Calculated properties

With r2SCAN, we obtain for the orthorhombic La2 Pd1 Pt1 Zn4(102) surface [No. 38] (outermost layer half a plane of La, subsurface La, Zn and Pt) a WF of 2.6 eV.